Computed values

PBEsol on HSE06 geometries run on wurtzite AlN [P63mc], Ge on Al's site next to Ti on Al's site, charge -1, spin 1/2, about Cs symmetry, nucleus: Al with 4 N at 1.88 to 1.90 Å, 3.05 Å from the atom with the most spin, mean of 2 alike (remark: the isotropic part lacks core polarization) finished: ²⁷Al isotropic hyperfine coupling constant = 13.5 MHz, ²⁷Al dipolar hyperfine coupling b (A_∥ = a_iso + 2b) = -0.45 MHz